First-principles data

When Be on B's site next to a vacancy of N in BN in F-43m (charge -1, spin 1/2, about Cs symmetry, nucleus: Be with 3 N at 1.67 to 1.70 Å, part of the defect, 2.48 Å from the atom with the most spin) is calculated with HSE, the isotropic hyperfine coupling constant for ⁹Be is 3.46 MHz, the ⁹Be dipolar HFC constant A_dip (A∥ = A_iso + 2A_dip) is -0.98 MHz, the quadrupole interaction constant eQV_zz/h for ⁹Be is 0.78 MHz, the electric field gradient asymmetry parameter is 0.01, the ∫(ρ↑ − ρ↓) dV over the atom's Voronoi cell is 0.035 electrons and the s-projected spin magnetization within the atom's PAW sphere is -0.003 electrons.